We ran PBEsol on Si: the Si(001) surface with 1 Cl and 2 H added, structure 3ee39a and found that its energy change from the start is -1.12 eV.